DFT results

amorphous InGaZnO4 cooled from the melt at 270 K/ps, O atom (bonded to 1 In and 3 Zn; 3.26 Å from the defect) at interstitial H (charge -1; as H on metal; nearest metals Zn at 1.7 Å, In at 1.8 Å, Ga at 3.0 Å, Zn at 3.0 Å and Ga at 3.5 Å)
functional: HSE06 on r2SCAN geometries
remark: such values missed their lab check; a learned potential made the glass; usually not the lowest form at this charge
quadrupole coupling C_Q of ¹⁷O: 3.75 MHz